{"formula": "cyclo-CCCH(O)CHCH_ads at the Ru(10-11) surface", "xc": "r2SCAN+rVV10//rev-vdW-DF2", "remark": "the same calculation in rev-vdW-DF2 missed its lab check", "ΔEf (vs. H2O(g), CH4(g), H2(g)) [eV]": 5.92}